CuSe (P63mc) was studied in r2SCAN+rVV10, where its electronic DOS in a window of about ±0.2 eV centered on the Fermi energy equals 0.707 states/eV per atom and its average Fermi velocity equals 4.994 10⁵ m/s. Within LDA, RuCu (Pm-3m) is found to have a mass density of 11.28 g/cm^3, an avg. NN distance r_NN of 2.506 angstrom, a lattice parameter a of 2.894 angstrom and an average distance from the Cu site to its 8 nearest neighbors of 2.506 angstrom. tetragonal Al1 O4 Ta1 (I41md, No. 109) was studied in r²SCAN, where its calculated minimum direct band gap equals 3.151 eV. Cs2MgAsI (Ima2) was studied in PET-OMat-S (machine-learned potential) (remark: without LO-TO splitting), where its highest Γ-point phonon frequency equals 327 1/cm. tetragonal F11 Sr1 Tl1 V2 (I4/m, No. 87) was studied in PBE+U, where its net magnetization equals 0.00 μB/atom. rocksalt ScS (Fm-3m, No. 225) was studied in GGA-PBE, where its lattice parameter a equals 5.222 angstrom, its mass density equals 3.592 g/cm^3 and its avg. NN distance r_NN equals 2.611 angstrom. In experiments on it, a = 5.165 Å (NaCl type) and the density is 3.59 g/cm³ (pycnometry). Within GGA-PBEsol, tetragonal Al1 In1 P2 (P-4m2, No. 115) (-3% [001] uniaxial strain) (remark: without LO-TO splitting) is found to have a highest Γ-point phonon frequency of 419 1/cm. A nanosheet of O1 Pb1 was studied in GGA-PBEsol, where its ionisation energy equals 4.69 eV.